Calculated properties

Formula; Case; Functional; Shortest bond from adsorbate Ru to surface Ru [angstrom]; Shortest C–Ru bond length between adsorbate and surface [angstrom]; Shortest O–Ru bond length between adsorbate and surface [angstrom]; Maximum Ru-C bond length within the adsorbate [angstrom]; Maximum C-O bond length within the adsorbate [angstrom]; Maximum Ru-O bond length within the adsorbate [angstrom]
Ru(hfac)2(CO)2 adsorbed on Ru(0001) precovered with 3.8 NH per nm²; 1.59 nm² cell, hfac: hexafluoroacetylacetonate; rev-vdW-DF2; 2.96; 2.04; 2.12; 2.16; 1.41; 2.19